{"compound": "trigonal Br6RbRuTl", "space_group": "P312", "method": "r2SCAN+rVV10 shifted to the HSE06 gap", "real part of the refractive index at 589 nm with the electric field perpendicular to c": 0.27, "n (E ∥ c, λ = 589 nm)": 2.06}
{"compound": "trigonal Ba3CdO9Ta2", "space_group": "P-3m1", "method": "r2SCAN shifted to the HSE06 gap", "real part of the refractive index at 589 nm with the electric field perpendicular to c": 2.08, "n (E ∥ c, λ = 589 nm)": 2.07}
{"compound": "rhombohedral As2Fe3Ti2", "space_group": "R3m", "method": "r2SCAN shifted to the HSE06 gap", "real part of the refractive index at 589 nm with the electric field perpendicular to c": 6.99, "n (E ∥ c, λ = 589 nm)": 6.77}
{"compound": "orthorhombic NaCl·H2O", "space_group": "Pmma", "method": "r2SCAN+rVV10 shifted to the HSE06 gap", "real part of the refractive index for E ∥ a at 589 nm": 1.50, "n_b(589 nm)": 1.55, "n (E ∥ c, λ = 589 nm)": 1.56}
{"compound": "monoclinic AlCoLi2O4", "space_group": "C2/m", "method": "r2SCAN+U shifted to the HSE06 gap", "n(589 nm) nearly ⊥ bc": 1.90, "n_b(589 nm)": 2.04, "refractive index n for 589 nm light polarised at 3° to the c axis": 2.05}
{"compound": "orthorhombic Ge2O6Rb2Zn", "space_group": "C2221", "method": "r2SCAN shifted to the HSE06 gap", "real part of the refractive index for E ∥ a at 589 nm": 1.69, "n_b(589 nm)": 1.70, "n (E ∥ c, λ = 589 nm)": 1.68}
{"compound": "monoclinic C14H15NO3", "space_group": "P21", "method": "r2SCAN+rVV10 shifted to the HSE06 gap", "n_b(589 nm)": 1.67, "principal refractive index at 589 nm (25° from a)": 1.70, "refractive index n for 589 nm light polarised at 18° to the c axis": 1.78}
{"compound": "CsPb2CeCl8", "space_group": "P2/m", "method": "r2SCAN+U shifted to the HSE06 gap", "refractive index n for 589 nm light polarised at 33° to the c axis": 1.72, "principal refractive index at 589 nm (33° from a)": 1.77, "n_b(589 nm)": 1.79}
{"compound": "BeBr2·H2O", "space_group": "Cmc21", "method": "r2SCAN+rVV10 shifted to the HSE06 gap", "real part of the refractive index for E ∥ a at 589 nm": 1.77, "n_b(589 nm)": 1.67, "n (E ∥ c, λ = 589 nm)": 1.76}
{"compound": "triclinic CaO3V", "space_group": "P-1", "method": "r2SCAN+U shifted to the HSE06 gap", "index of refraction at 589 nm almost perpendicular to the ab-plane": 2.50, "refractive index at 589 nm for light polarized at 9° to b": 2.79, "principal refractive index at 589 nm (9° from a)": 2.91}
{"compound": "FrCl4", "space_group": "P1", "method": "r2SCAN+rVV10 shifted to the HSE06 gap", "refractive index n for 589 nm light polarised at 40° to the c axis": 1.61, "principal refractive index at 589 nm (50° from a)": 2.00, "refractive index at 589 nm for light polarized at 47° to b": 2.87}
{"compound": "triclinic CsPuS4Si", "space_group": "P-1", "method": "r2SCAN+rVV10 shifted to the HSE06 gap", "refractive index n for 589 nm light polarised at 29° to the c axis": 2.07, "refractive index at 589 nm for light polarized at 20° to b": 2.15, "principal refractive index at 589 nm (14° from a)": 2.19}
{"compound": "tetragonal Cl8KLiTl2", "space_group": "I-4", "method": "r2SCAN+rVV10 shifted to the HSE06 gap", "real part of the refractive index at 589 nm with the electric field perpendicular to c": 1.96, "n (E ∥ c, λ = 589 nm)": 1.89}
{"compound": "triclinic C11H9Cl2N3O", "space_group": "P-1", "method": "r2SCAN+rVV10 shifted to the HSE06 gap", "principal refractive index at 589 nm (25° from a)": 1.71, "refractive index n for 589 nm light polarised at 21° to the c axis": 1.83, "principal refractive index at 589 nm approximately along b*": 1.88}
{"compound": "monoclinic Te5Zr", "space_group": "Cm", "method": "r2SCAN shifted to the HSE06 gap + SOC", "real part of the refractive index for E ∥ a at 589 nm": 4.00, "n_b(589 nm)": 3.62, "refractive index n for 589 nm light polarised normal to (001)": 3.68}
{"compound": "triclinic C16H28N2O10PtS4", "space_group": "P-1", "method": "r2SCAN+rVV10 shifted to the HSE06 gap", "refractive index n for 589 nm light polarised at 31° to the c axis": 1.68, "refractive index at 589 nm for light polarized at 52° to b": 1.84, "principal refractive index at 589 nm (27° from a)": 2.64}
{"compound": "monoclinic Al2CaMg2N4", "space_group": "Cm", "method": "r2SCAN shifted to the HSE06 gap", "n_b(589 nm)": 2.16, "refractive index n for 589 nm light polarised at 5° to the c axis": 2.19, "n(589 nm) nearly ⊥ bc": 2.23}
{"compound": "hexagonal MnO7P2", "space_group": "P63/m", "method": "r2SCAN+U shifted to the HSE06 gap", "real part of the refractive index at 589 nm with the electric field perpendicular to c": 1.96, "n (E ∥ c, λ = 589 nm)": 1.88}
{"compound": "C22H30O6S2", "space_group": "P-1", "method": "r2SCAN+rVV10 shifted to the HSE06 gap", "refractive index n for 589 nm light polarised at 39° to the c axis": 1.61, "principal refractive index at 589 nm (41° from a)": 1.82, "refractive index at 589 nm for light polarized at 15° to b": 2.14}
{"compound": "tetragonal FPSrZn", "space_group": "P4/nmm", "method": "r2SCAN shifted to the HSE06 gap", "real part of the refractive index at 589 nm with the electric field perpendicular to c": 2.83, "n (E ∥ c, λ = 589 nm)": 2.52}
{"compound": "rhombohedral Cl2CsI", "space_group": "R-3m", "method": "r2SCAN+rVV10 shifted to the HSE06 gap", "real part of the refractive index at 589 nm with the electric field perpendicular to c": 1.72, "n (E ∥ c, λ = 589 nm)": 2.46, "measured": "refractive index = 1.611 (at 589 nm, in the basal plane), refractive index = 2.15 (at 589 nm, along c)"}
{"compound": "rhombohedral K3S8TiY3", "space_group": "R-3m", "method": "r2SCAN+rVV10 shifted to the HSE06 gap", "real part of the refractive index at 589 nm with the electric field perpendicular to c": 2.63, "n (E ∥ c, λ = 589 nm)": 2.30}
{"compound": "orthorhombic Ca2Cd2KSb3", "space_group": "Pnma", "method": "r2SCAN+rVV10 shifted to the HSE06 gap", "real part of the refractive index for E ∥ a at 589 nm": 3.99, "n_b(589 nm)": 4.01, "n (E ∥ c, λ = 589 nm)": 4.19}
{"compound": "C44H22F4N4", "space_group": "P-1", "method": "r2SCAN+rVV10 shifted to the HSE06 gap", "refractive index n for 589 nm light polarised at 31° to the c axis": 0.01, "principal refractive index at 589 nm (15° from a)": 1.50, "refractive index at 589 nm for light polarized at 30° to b": 2.46}